Computed values

bare θ-TaN(0001), ending in Ta, recoil ejection of N from the surface, 0.89 nm² slab at 0 K, N launched at 11.13 eV along the outward normal from 1.47 Å below the top atom, 6 bonds to substrate Ta, single run by r2SCAN molecular dynamics -> kinetic energy of the N along the normal (at 38.28 fs) 3.30 eV, kinetic energy of the N along the normal (at 45.78 fs) 1.91 eV, kinetic energy of the N along the normal (at 57.66 fs) 1.12 eV, kinetic energy of the N along the normal (at 72.64 fs) 0.77 eV, kinetic energy of the N along the normal (at 86.63 fs) 0.64 eV